Computed values

| Crystal | Symmetry | Method | Result |
|---|---|---|---|
| Rb2IrAgH6 | P-3m1 | DFT-r2SCAN | nearest neighbours (Ir–H) 1.68 Å; nearest neighbours (Ag–H) 2.25 Å; nearest neighbours (Rb–H) 2.98 Å |
| MgHTe | C2/m, No. 12 | r2SCAN+rVV10 | formation energy -0.6 eV per atom |
| Y3RuRh2 | Cmmm, No. 65 | DFT-r2SCAN | permittivity at 633 nm (ε1) -3.3; permittivity at 633 nm (ε2) 11 |
| Ba2HfTcO6 | Fm-3m, No. 225 | DFT-r2SCAN | field gradient Vzz (Ba) -0.014 ×10²¹ V/m²; field gradient's asymmetry (Ba) 0.00; quadrupole coupling size (Ba) 0.081 MHz; highest NQR line (Ba) 0.041 MHz; field gradient Vzz (Hf) -0.37 ×10²¹ V/m²; field gradient's asymmetry (Hf) 0.00 |
| Y2PtAgAl4 | Amm2 | DFT-r2SCAN | interband ε2 (3 eV) 13; interband ε2 (5 eV) 8.5 |
| RbTlAl2Cl8 | R-3 | r2SCAN+rVV10 | computed least direct gap with spin-orbit coupling 4.87 eV |
| Y4MnOSe6 | P63mc, No. 186 | DFT-r2SCAN | nearest neighbours (Y–O) 2.26 Å; nearest neighbours (Mn–Se) 2.63 Å; nearest neighbours (Y–Se) 2.82 Å |
| Hf3C2O | C2/m, No. 12 | DFT-r2SCAN | plasma frequency 4.55 eV; rms Fermi velocity 6.27 ×10⁵ m/s; resistivity times mean free path 16.1 ×10⁻¹⁶ Ω m²; lowest plasma frequency 3.87 eV; highest plasma frequency 5.60 eV; resistivity times mean free path along best axis 11.8 ×10⁻¹⁶ Ω m² |
| C6H6CdN10O2S | P-1 | r2SCAN+rVV10 | energy above hull 405 meV/atom; cohesive energy 4.53 eV/atom; density 2.12 g/cm³ |
| MgHf2Ni9 | P4/mmm | DFT-r2SCAN | log moment slope with log volume 1.06; hydrostatic bulk modulus 180 GPa |
| Sr2MnTiO6 | P4/mmm, No. 123 | r2SCAN+U | volume 11 Å³ per atom |
| Ba2MnPuS5 | Cmc21, No. 36 | r2SCAN+rVV10 | computed least direct gap 0.48 eV; computed band gap with spin-orbit coupling 0.46 eV |
| CsNaHfO3 | Cmcm, No. 63 | DFT-r2SCAN | energy above hull 34 meV/atom; cohesive energy 5.51 eV/atom; density 6.10 g/cm³; formation energy with spin-orbit coupling -2.737 eV/atom |
| WAl5 | P6322 | DFT-r2SCAN | states at the Fermi level 0.15 per eV per atom |
| Sc2PdZn | P4/mmm, No. 123 | DFT-r2SCAN | interband ε2 (0.5 eV) 56; interband ε2 (0.75 eV) 18; interband ε2 (1 eV) 18; interband ε2 (1.25 eV) 15; interband ε2 (1.5 eV) 14; interband ε2 (2 eV) 9.3 |
| ZnSe3O9 | Cc | r2SCAN shifted to the HSE06 gap | refractive index at long wavelengths 1.80; electronic permittivity 3.23; refractive index at 589 nm 1.84; birefringence at long wavelengths 0.108; birefringence at 589 nm 0.119; Abbe number 30 |